Computed values

| Compound | Symmetry | System | Method | Result |
|---|---|---|---|---|
| ZrIr2Si2 | I4/mmm | - | PBEsol | elastic constant C33 408.4 GPa; elastic constant C44 85.43 GPa; Poisson's ratio (Hill average) 0.291; longitudinal speed of sound in a polycrystal 5.723 km/s; transverse speed of sound in a polycrystal 3.109 km/s; elastic Debye temperature 415.6 K |
| V3W2Al | P4/mmm, tetragonal | - | HSE06 | elastic constant C33 347.2 GPa; elastic constant C44 76.90 GPa; Poisson's ratio (Hill average) 0.327; longitudinal speed of sound in a polycrystal 5.626 km/s; transverse speed of sound in a polycrystal 2.855 km/s; elastic Debye temperature 392.9 K |
| YTlSe2 | R-3m, rhombohedral | constrained to the ScTlSe2 lattice | PBEsol | elastic constant C33 119.3 GPa; elastic constant C44 48.24 GPa; Poisson's ratio (Hill average) 0.285; longitudinal speed of sound in a polycrystal 3.883 km/s; transverse speed of sound in a polycrystal 2.129 km/s; elastic Debye temperature 241.7 K |
| AgCu2In4 | R-3m, rhombohedral | - | PBEsol | elastic constant C33 128.9 GPa; elastic constant C44 33.96 GPa; Poisson's ratio (Hill average) 0.345; longitudinal speed of sound in a polycrystal 3.664 km/s; transverse speed of sound in a polycrystal 1.784 km/s; elastic Debye temperature 218.8 K |
| Rb5AgO2Te | P4/mmm | - | r2SCAN | elastic constant C33 46.31 GPa; elastic constant C44 6.74 GPa; Poisson's ratio (Hill average) 0.306; longitudinal speed of sound in a polycrystal 3.038 km/s; transverse speed of sound in a polycrystal 1.606 km/s; elastic Debye temperature 164.6 K |
| LiBa2AuAs2 | P-6m2, hexagonal | - | PBEsol | elastic constant C33 69.11 GPa; elastic constant C44 29.79 GPa; Poisson's ratio (Hill average) 0.236; longitudinal speed of sound in a polycrystal 3.728 km/s; transverse speed of sound in a polycrystal 2.191 km/s; elastic Debye temperature 243.0 K |
| Mn8Sn | I4/mmm | - | r2SCAN | elastic constant C33 342.2 GPa; elastic constant C44 169.9 GPa; Poisson's ratio (Hill average) 0.300; longitudinal speed of sound in a polycrystal 6.688 km/s; transverse speed of sound in a polycrystal 3.575 km/s; elastic Debye temperature 525.9 K |
| BaIn2O4 | R-3m, rhombohedral | constrained to the BaBi2O4 lattice | HSE06+D3 | elastic constant C33 133.5 GPa; elastic constant C44 17.60 GPa; Poisson's ratio (Hill average) 0.200 |
| Ca3LaPd4 | P4/mmm | - | PBEsol | elastic constant C33 87.99 GPa; elastic constant C44 23.26 GPa; Poisson's ratio (Hill average) 0.321; longitudinal speed of sound in a polycrystal 3.856 km/s; transverse speed of sound in a polycrystal 1.980 km/s; elastic Debye temperature 236.9 K |
| InAl5PSb5 | P3m1 | on the lattice of InGa5PSb5 | r2SCAN | elastic constant C33 120.2 GPa; elastic constant C44 28.09 GPa; Poisson's ratio (Hill average) 0.278; longitudinal speed of sound in a polycrystal 4.854 km/s; transverse speed of sound in a polycrystal 2.692 km/s; elastic Debye temperature 292.5 K |
| MgCo2B2 | I4/mmm, tetragonal | - | r2SCAN | elastic constant C33 316.9 GPa; elastic constant C44 115.2 GPa; Poisson's ratio (Hill average) 0.247; longitudinal speed of sound in a polycrystal 7.864 km/s; transverse speed of sound in a polycrystal 4.559 km/s; elastic Debye temperature 708.0 K |
| MnPt3 | P63/mmc | on the lattice of MnFe3 | r2SCAN | elastic constant C33 653.9 GPa; elastic constant C44 89.48 GPa; Poisson's ratio (Hill average) 0.371; longitudinal speed of sound in a polycrystal 5.359 km/s; transverse speed of sound in a polycrystal 2.430 km/s; elastic Debye temperature 346.8 K |